Computed values

AlIn2La3 [P-3m1] / MACE-MPA-0 (machine-learned potential) (remark: without LO-TO splitting) / top optical phonon 181 cm⁻¹
GaHf2N [R3m] / SCAN / calculated band gap 0.00 eV
Ti4Zn [I4/mmm] / DFT-r2SCAN / energy of formation -0.08 eV per atom
Al2CS [P-4m2] / SCAN (remark: doubtful: it includes the strain energy of another functional's geometry) / energy of formation -0.71 eV per atom
CaLaRu2Sn2 [P4mm], +3% (001) biaxial strain / DFT-PBEsol (remark: without LO-TO splitting) / top optical phonon 197 cm⁻¹
CGe2Mg3N6 [C2/m] / DFT-r2SCAN / density 3.550 g/cm³ / mean distance to the nearest neighbour 1.678 Å / lattice constant a 5.642 Å / lattice constant b 10.07 Å / lattice constant c 5.237 Å / β of the conventional cell 98.74 °
AgOSY [R-3m] / DFT-HSE06 / density 5.849 g/cm³ / mean distance to the nearest neighbour 2.388 Å / lattice constant a 3.912 Å / lattice constant c 31.46 Å / mean distance from the S site to its 10 nearest neighbours 2.904 Å
Hf2Pt3Rh [P4mm] / DFT-HSE06 / bulk modulus 200 GPa
Br2Cl2Cs2Zn [I4/mmm] / DFT-HSE06 / volume 34.1 Å³ per atom
CaPdO3 [C2/m] / vdW-DF / lowest optical phonon at the zone centre (negative if imaginary) -119.8 cm⁻¹
As6In7P [R3m], 8 GPa / r²SCAN+D3(BJ)-ATM / volume 25.0 Å³ per atom
Mg2Pt2Y [I4/mmm] / DFT-PBEsol / calculated band gap 0.00 eV